Simulation summary

According to hybrid DFT (HSE06), the Ga(Si)–H(i) center in 4H-carborundum in No. 186 (4H polytype, charge -1, spin 1/2, on the quasi-cubic site of Si, about Cs symmetry, nucleus: Si with 4 C at 1.88 to 1.89 Å, 3.97 Å from the atom with the most spin) (remark: this charge is never the stable one; the isotropic part lacks core polarization) has a ²⁹Si Fermi contact term of -29.3 MHz and an A_dip(²⁹Si) (A∥ = A_iso + 2A_dip) of -3.21 MHz.
According to r2SCAN on HSE06 geometries, Ge on Si's site next to interstitial Cu in diamond cubic Si in Fd-3m (charge 0, spin 1/2, about C2v symmetry, nucleus: Si with 4 Si at 2.35 to 2.39 Å and 1 Cu at 2.42 Å, 2.42 Å from the atom with the most spin, mean of 2 alike) (remark: probably depends on the cell's size; the isotropic part lacks core polarization) has a ²⁹Si Fermi contact term of -28.9 MHz and an A_dip(²⁹Si) (A∥ = A_iso + 2A_dip) of 0.51 MHz.